First-principles data

- amorphous In-Ga-Zn oxide (In:Ga:Zn = 3:1:2), O atom (bonded to 1 Ga and 3 Zn; 3.46 Å from the defect) at an O vacancy (charge +2; the missing O was bonded to 1 In, 1 Ga and 2 Zn; nearest metals Zn at 2.6 Å, Zn at 2.9 Å, Ga at 3.1 Å, In at 3.1 Å and In at 3.4 Å): r²SCAN (remark: not checked against measurements; a learned potential made the glass; includes a lasting rearrangement of the glass; without the cell's charged background, about 0.2 eV higher per unit of positive charge; with the core hole its sign may differ) ΔEB(O 1s, initial state) with respect to the pristine-film O average 0.62 eV, change in the atom's initial-state O 1s binding energy on introducing the defect -0.09 eV
- amorphous In-Ga-Zn oxide (In:Ga:Zn = 2:1:1), O atom (bonded to 1 In, 1 Ga and 2 Zn; 2.95 Å from the defect) at an O vacancy holding one H (charge -1; as H on metal; the missing O was bonded to 3 In and 1 Zn; nearest metals Zn at 1.9 Å, In at 2.2 Å, In at 2.2 Å, In at 2.8 Å and Zn at 3.5 Å): r²SCAN (remark: not checked against measurements; a learned potential made the glass; it may ionize in a larger cell; metals trap two of the electrons, and in HSE06 such forms are almost never as stable as charge +1; without the cell's charged background, about 0.2 eV higher per unit of positive charge; with the core hole its sign may differ) ΔEB(O 1s, initial state) with respect to the pristine-film O average -0.14 eV, change in the atom's initial-state O 1s binding energy on introducing the defect 0.13 eV
- a-In–Ga–Zn–O with cation ratio In:Ga:Zn = 5:1:6, O atom (of a hydroxyl; neighbours Zn at 1.96 Å (which has 4 O), Zn at 2.03 Å (5 O), In at 2.25 Å (5 O); H at 1.040 Å; 1.04 Å from the defect) at an O vacancy holding two H (charge +2; as one H on metal and a hydroxyl; the missing O was bonded to 1 In and 3 Zn; nearest metals Zn at 1.8 Å, In at 2.0 Å, Zn at 2.4 Å, Zn at 2.4 Å and In at 3.6 Å): r²SCAN (remark: not checked against measurements; a learned potential made the glass; includes a lasting rearrangement of the glass; without the cell's charged background, about 0.2 eV higher per unit of positive charge; with the core hole its sign may differ) ΔEB(O 1s, initial state) with respect to the pristine-film O average 0.35 eV, change in the atom's initial-state O 1s binding energy on introducing the defect 0.61 eV
- In2O3 in the amorphous phase, O atom (bonded to 3 In; 2.59 Å from the defect) at interstitial H (charge -1; as H on metal; nearest metals In at 1.8 Å, In at 2.0 Å, In at 2.8 Å, In at 3.2 Å and In at 3.3 Å): r²SCAN (remark: not checked against measurements; a learned potential made the glass; usually not the lowest form at this charge; without the cell's charged background, about 0.2 eV higher per unit of positive charge; with the core hole its sign may differ) ΔEB(O 1s, initial state) with respect to the pristine-film O average -0.53 eV, change in the atom's initial-state O 1s binding energy on introducing the defect -0.48 eV
- a-InGaZnO4 (cooling rate 3 K/ps), O atom (bonded to 1 In, 1 Ga and 1 Zn; to 2 In, 1 Ga and 1 Zn without the defect; 3.17 Å from the defect) at interstitial H (charge +1; as a hydroxyl; nearest metals Zn at 2.4 Å, In at 2.6 Å, In at 2.7 Å, Zn at 2.9 Å and Zn at 3.0 Å): r²SCAN (remark: not checked against measurements; a learned potential made the glass; without the cell's charged background, about 0.2 eV higher per unit of positive charge; with the core hole its sign may differ) ΔEB(O 1s, initial state) with respect to the pristine-film O average -0.26 eV, change in the atom's initial-state O 1s binding energy on introducing the defect -0.46 eV
- amorphous In-Ga-Zn oxide (In:Ga:Zn = 10:1:1), O atom (bonded to 4 In; 3.40 Å from the defect) at an O vacancy (charge 0; the missing O was bonded to 2 In and 1 Ga; nearest metals Ga at 1.8 Å, In at 2.1 Å, In at 2.6 Å, In at 3.1 Å and In at 3.2 Å): r²SCAN (remark: not checked against measurements; a learned potential made the glass; it may ionize in a larger cell; with the core hole its sign may differ) ΔEB(O 1s, initial state) with respect to the pristine-film O average -0.36 eV, change in the atom's initial-state O 1s binding energy on introducing the defect 0.03 eV
- amorphous In-Ga-Zn oxide (In:Ga:Zn = 1:1:2), O atom (of a hydroxyl; neighbours Ga at 1.85 Å (which has 4 O), In at 2.36 Å (4 O), In at 2.44 Å (5 O); H at 0.984 Å; 0.98 Å from the defect) at interstitial H (charge -1; as a hydroxyl; nearest metals Ga at 2.4 Å, In at 2.7 Å, In at 2.8 Å, Zn at 3.0 Å and In at 3.0 Å): r²SCAN (remark: not checked against measurements; a learned potential made the glass; it may ionize in a larger cell; metals trap two of the electrons, and in HSE06 such forms are almost never as stable as charge +1; includes a lasting rearrangement of the glass; without the cell's charged background, about 0.2 eV higher per unit of positive charge; with the core hole its sign may differ) ΔEB(O 1s, initial state) with respect to the pristine-film O average 0.48 eV, change in the atom's initial-state O 1s binding energy on introducing the defect 0.42 eV
- amorphous In-Zn-O with In:Zn = 5:1, O atom (bonded to 2 In and 2 Zn; 2.97 Å from the defect) at interstitial H (charge -1; as H on metal; nearest metals Zn at 1.6 Å, In at 1.9 Å, In at 2.9 Å, Zn at 3.1 Å and In at 3.5 Å): r²SCAN (remark: not checked against measurements; a learned potential made the glass; usually not the lowest form at this charge; without the cell's charged background, about 0.2 eV higher per unit of positive charge; with the core hole its sign may differ) ΔEB(O 1s, initial state) with respect to the pristine-film O average 0.37 eV, change in the atom's initial-state O 1s binding energy on introducing the defect 0.04 eV
- amorphous In-Zn-O with In:Zn = 1:5, O atom (bonded to 3 In and 1 Zn; 2.95 Å from the defect) at interstitial H (charge -1; as a hydroxyl; nearest metals Zn at 2.4 Å, Zn at 2.5 Å, Zn at 2.5 Å, Zn at 2.5 Å and Zn at 2.6 Å): r²SCAN (remark: not checked against measurements; a learned potential made the glass; it may ionize in a larger cell; metals trap two of the electrons, and in HSE06 such forms are almost never as stable as charge +1; without the cell's charged background, about 0.2 eV higher per unit of positive charge; with the core hole its sign may differ) ΔEB(O 1s, initial state) with respect to the pristine-film O average 0.09 eV, change in the atom's initial-state O 1s binding energy on introducing the defect 0.20 eV
- a-In–Ga–Zn–O with cation ratio In:Ga:Zn = 3:2:1, O atom (bonded to 3 In and 1 Ga; 3.01 Å from the defect) at an O vacancy holding one H (charge +1; as H on metal; the missing O was bonded to 2 In and 2 Ga; nearest metals In at 2.0 Å, Ga at 2.3 Å, In at 2.3 Å, Ga at 2.4 Å and In at 2.9 Å): r²SCAN (remark: not checked against measurements; a learned potential made the glass; without the cell's charged background, about 0.2 eV higher per unit of positive charge; with the core hole its sign may differ) ΔEB(O 1s, initial state) with respect to the pristine-film O average 0.13 eV, change in the atom's initial-state O 1s binding energy on introducing the defect 0.06 eV
- amorphous In-Zn-O with In:Zn = 1:1, O atom (bonded to 1 In and 4 Zn; 3.81 Å from the defect) at an O vacancy holding two H (charge +2; as one H on metal and a hydroxyl; the missing O was bonded to 3 In and 1 Zn; nearest metals Zn at 1.9 Å, In at 2.2 Å, In at 2.2 Å, In at 2.7 Å and Zn at 3.3 Å): r²SCAN (remark: not checked against measurements; a learned potential made the glass; the structure isn't a minimum in HSE06; without the cell's charged background, about 0.2 eV higher per unit of positive charge; with the core hole its sign may differ) ΔEB(O 1s, initial state) with respect to the pristine-film O average -0.13 eV, change in the atom's initial-state O 1s binding energy on introducing the defect 0.24 eV
- a-In–Ga–Zn–O with cation ratio In:Ga:Zn = 1:3:2, O atom (neighbours Ga at 1.86 Å (which has 5 O), Zn at 2.00 Å (5 O), In at 2.20 Å (6 O), Zn at 2.40 Å (4 O); 2.91 Å from the defect) at interstitial H (charge -1; as H on metal; nearest metals Zn at 1.6 Å, Ga at 2.2 Å, Zn at 2.7 Å, Ga at 2.9 Å and In at 3.0 Å): r²SCAN (remark: not checked against measurements; a learned potential made the glass; usually not the lowest form at this charge; without the cell's charged background, about 0.2 eV higher per unit of positive charge; with the core hole its sign may differ) ΔEB(O 1s, initial state) with respect to the pristine-film O average 0.08 eV, change in the atom's initial-state O 1s binding energy on introducing the defect -0.61 eV
- a-In–Ga–Zn–O with cation ratio In:Ga:Zn = 1:1:4, O atom (bonded to 1 Ga and 3 Zn; 2.89 Å from the defect) at interstitial H (charge -1; as H on metal; nearest metals Ga at 1.5 Å, In at 2.3 Å, Zn at 2.5 Å, Zn at 2.5 Å and Zn at 3.1 Å): r²SCAN (remark: not checked against measurements; a learned potential made the glass; usually not the lowest form at this charge; includes a lasting rearrangement of the glass; without the cell's charged background, about 0.2 eV higher per unit of positive charge; with the core hole its sign may differ) ΔEB(O 1s, initial state) with respect to the pristine-film O average 0.22 eV, change in the atom's initial-state O 1s binding energy on introducing the defect 0.21 eV
- a-In–Ga–Zn–O with cation ratio In:Ga:Zn = 3:1:1, O atom (bonded to 2 In and 2 Ga; to 2 In and 1 Ga without the defect; 3.69 Å from the defect) at an O vacancy holding two H (charge 0; as two H on metals; the missing O was bonded to 1 In and 3 Zn; nearest metals Zn at 1.9 Å, Zn at 2.1 Å, In at 2.1 Å, Zn at 2.8 Å and Zn at 3.3 Å): r²SCAN (remark: not checked against measurements; a learned potential made the glass; with the core hole its sign may differ) ΔEB(O 1s, initial state) with respect to the pristine-film O average 0.56 eV, change in the atom's initial-state O 1s binding energy on introducing the defect -0.07 eV
- a-In–Ga–Zn–O with cation ratio In:Ga:Zn = 4:1:1, O atom (neighbours Ga at 1.80 Å (which has 4 O), Ga at 1.92 Å (5 O), In at 2.11 Å (5 O); 3.92 Å from the defect) at interstitial H (charge -1; as H on metal; nearest metals In at 1.8 Å, Zn at 2.1 Å, In at 2.6 Å, Zn at 2.8 Å and In at 3.0 Å): r²SCAN (remark: not checked against measurements; a learned potential made the glass; usually not the lowest form at this charge; without the cell's charged background, about 0.2 eV higher per unit of positive charge; with the core hole its sign may differ) ΔEB(O 1s, initial state) with respect to the pristine-film O average -0.29 eV, change in the atom's initial-state O 1s binding energy on introducing the defect -0.51 eV